[PBE0] AlB₃N₄ (space group Imm2), at 4 GPa: theoretical band gap = 4.19 eV
[GLLB-SC] vacancy-ordered double perovskite Cs₂TeCl₆, -1.5% uniaxial strain along [110]: theoretical smallest direct gap = 4.250 eV
[PBEsol] TaTiN₂ (space group P-6): theoretical band gap = 0.00 eV
[PET-OMat-S (machine-learned potential)] ordered Sn₀.₅Ge₀.₅Te (space group Cm): atomic volume = 30.8 Å3/atom
[r2SCAN+SOC] Lu₄IrCuZn₂ (space group R-3m) (remark: doubtful): density of electronic states g(E) within roughly 0.2 eV on either side of the Fermi level = 0.388 states/eV per atom
[PBE] Hf₃PtS₈ (space group R-3m): Debye temperature ΘD from the average sound velocity = 238.8 K
[MACE-MPA-0 (machine-learned potential)] ordered Pb₂SnSe₂Te₀.₅S₀.₅ (space group Amm2): formation energy per atom = -0.48 eV atom⁻¹
[r2SCAN+rVV10] Bi₂As₄SeTe₈ (space group Cm), on the lattice of Bi2Sb4SeTe8: hole effective mass (harmonic mean over directions) = 0.491 m₀
[LDA] Mo₃IrO₈ (space group R-3), -2.4% biaxial strain in the (0001) plane, other dimensions held: density of electronic states g(E) within roughly 0.4 eV on either side of the Fermi level = 0.611 states/eV per atom, spin polarization around the Fermi energy = 15.28 %, maximum spin magnetic moment on a single atom = 0.853 Bohr magnetons
[GW (G₀W₀@PBE)] W2SSe3 (space group P3m1): theoretical smallest direct gap = 1.776 eV
[PBE] Er₃Cr₇BC (space group P6₃/mmc): formation energy per atom = 0.13 eV atom⁻¹
[RPBE] TiIr₂Al (space group P4/mmm): density of electronic states g(E) within roughly 0.2 eV on either side of the Fermi level = 0.397 states/eV per atom, average electron speed at the Fermi level = 4.969 10⁵ m/s
[PBE] TiSi₂O₆ (space group C222): cell parameter a = 5.200 angstrom, b = 9.514 angstrom, c = 5.874 angstrom, theoretical density = 2.286 g cm⁻³, average nearest-neighbor distance = 1.658 angstrom, shortest O nearest-neighbour distance = 1.634 angstrom
[PBE] Ge₃S₂Se (space group Immm): atomic volume = 21.1 Å3/atom
[PET-OMat-S (machine-learned potential)] ordered Cd₀.₅Zn₀.₅Te (space group R3m): elastic modulus C44 = 14.65 GPa, ν (Hill average) = 0.310, longitudinal wave speed cL in a polycrystal = 3.283 km/s, speed of sound (shear waves, polycrystal) = 1.722 km/s, Debye temperature ΘD from the average sound velocity = 179.0 K
[PBEsol] c-HfO₂ (remark: doubtful: it includes the strain energy of another functional's geometry): formation energy per atom = -3.66 eV atom⁻¹; vs experiment: HfO2 (monoclinic, P21/c): formation enthalpy -1144.7 kJ/mol (298 K)